V_O with added Se near the a-SiO2/a-InGaZnO4 interface (model 2), 0.5 Å from interface 1 on the amorphous InGaZnO4 side
functional: HISS
remark: one site in one model; a metastable level in HSE06; includes a wider rearrangement of the stack; the same calculation in HSE06 missed its lab check
thermodynamic charge-state transition energy (+1/0) measured from the valence band top of amorphous InGaZnO4: 1.62 eV

an O vacancy with 2 N in place of 2 O beside it near the interface of amorphous Al2O3 on amorphous InGaZnO4, 0.2 Å into the amorphous InGaZnO4 from interface 1
functional: HISS
remark: one site in one model; includes a wider rearrangement of the stack; an unsure charge correction; the same calculation in HSE06 missed its lab check
thermodynamic charge-state transition energy (+4/0) measured from the valence band top of amorphous InGaZnO4: 3.11 eV

V_O near the a-HfO2/a-InGaZnO4 interface, 4.1 Å deep in the a-InGaZnO4 layer measured from interface 2, bonded to 1 Ga and 3 In
functional: TASK
remark: one site in one model; a metastable level in HSE06; the glass itself may hold the carrier; the same calculation in HSE06 missed its lab check
thermodynamic charge-state transition energy (+1/0) measured from the valence band top of amorphous InGaZnO4: 1.78 eV